First-principles data

rev-vdW-DF2 predicts that neutral Bi on the Ag site (4-fold site) in Ag3Ba2Bi4Y (space group P-4m2) (supercell size: 30 atoms, reference: pure elements) (remark: doubtful: it includes the strain energy of another functional's geometry) has a formation energy E_f of -0.05 eV. MACE-MPA-0 (machine-learned potential) gives a Cu8Pt2Rh(100) slab (space group C2/m) (12.7-Å-thick slab) a surface formation energy of 1.72 J/m². BEEF-vdW predicts that Ag on the Rh site (site 2 of 5) in FeMoRh14 (space group P4/mmm) (1/28 substitution) (remark: doubtful: it includes the strain energy of another functional's geometry) has a substitution energy E_sub of 0.44 eV. PET-OMat-S (machine-learned potential) gives a La3PSe2(001) slab (space group Immm) (12.8-Å-thick slab) a surface formation energy of 0.67 J/m². hybrid DFT (HSE06) predicts that a (100)-cut slab of CuPd2Sc (thickness ≈ 10 Å, indexed as {110} in the underlying tetragonal cell, Au substituted for the outermost Cu) has a calculated E_gap of 0.00 eV. hybrid DFT (HSE06) predicts that SnGe2SiS8 (space group P-4) has a calculated E_gap of 3.51 eV. SevenNet-l3i5 (machine-learned potential) gives Bi2O4Zn (space group C2/m) (remark: without LO-TO splitting) a highest-frequency Γ mode without LO–TO splitting of 490 cm-1. r²SCAN+rVV10 predicts that a free-standing 2D crystal of orthorhombic silicon diphosphide (space group Pnma) (1-layer) has an electron affinity (EA) of 4.18 eV.